DFT results

* m-HfO2, H–N complex (H_{i}–N_{i}): HSE (remark: H_i–N_i can rearrange into a lower defect; N_i can rearrange into a lower defect) association energy for Fermi level at the host's own trapped hole's level (positive = bound) -0.34 eV, association energy for Fermi level in the middle of the gap (positive = bound) 1.00 eV, association energy for neutral pair from neutral constituents (positive = bound) 3.87 eV